DFT results

compound	case	theory	remark	electron injection barrier shift (positive = EWF increase) [eV]
O on N's site in a stack of monoclinic HfO2(010) between TiN(001) electrodes with 7.5 more O per nm²	depth in electrode 4.4 Å (from interface 1), coordination 6 Ti, sheet density 9.4×10¹³ cm⁻²	r2SCAN	one site in one model; only its sign was checked against measurements	-0.03